Computed values

Within DFT (r2SCAN), a 2D sheet of S<sub>2</sub>Zr is found to have an E<sub>vac</sub> − E<sub>CBM</sub> of 5.23 eV.
A 2D sheet of InTe was studied in RPBE, where its E<sub>vac</sub> − E<sub>CBM</sub> equals 3.77 eV.
Within PBEsol+D3(BJ), a 2D sheet of GaS is found to have an E<sub>vac</sub> − E<sub>CBM</sub> of 3.56 eV.
Within hybrid DFT (HSE06), a 2D sheet of SeTeW (remark: doubtful) is found to have an E<sub>vac</sub> − E<sub>CBM</sub> of 3.68 eV.
Within PBE0@PBE, a sheet of WTe2 (+0.8% biaxial strain in its plane) is found to have an E<sub>vac</sub> − E<sub>CBM</sub> of 2.94 eV.
Within HSE03, a 2D sheet of PtSnTe<sub>4</sub> is found to have an E<sub>vac</sub> − E<sub>CBM</sub> of 4.87 eV.
A 2D sheet of Bi<sub>2</sub>MnSe<sub>4</sub> was studied in DFT (PBE), where its E<sub>vac</sub> − E<sub>CBM</sub> equals 4.45 eV.
A 2D sheet of MoNb<sub>2</sub>S<sub>6</sub> was studied in DFT (PBEsol), where its E<sub>vac</sub> − E<sub>CBM</sub> equals 5.88 eV.